[DFT-r2SCAN] CsLiCdS2 [I-4m2, no. 119]: density ρ = 4.05 g/cm³, formation energy with respect to competing phases = -35 meV atom⁻¹
[r²SCAN+rVV10] AgHgSBr [P31, no. 144]: enthalpy of formation = -0.30 eV atom⁻¹
[DFT-HSE06] Sr3CaSiI4 [C2/m, no. 12]: calculated band-gap energy = 0.85 eV
[DFT-r2SCAN] Cd2B2O5 [P-1]: density ρ = 5.14 g/cm³, formation energy with respect to competing phases = -5 meV atom⁻¹, E_coh = 5.25 eV atom⁻¹
[r²SCAN+U] Tl2ScCrF6 [I4/mmm]: net magnetic moment μ = 0.00 μ_B/atom
[DFT-r2SCAN] okayamalite (Ca2SiB2O7): enthalpy of formation = -3.08 eV atom⁻¹
[LDA against the same mixture] MoB3P5 [P3m1, no. 156], compare: mixture: E(compound) − E(competing-phase mixture) in DFT-LDA = 51 meV atom⁻¹
[r²SCAN+U] low-temperature clinopyroxene LiVSi2O6: net magnetic moment μ = 0.00 μ_B/atom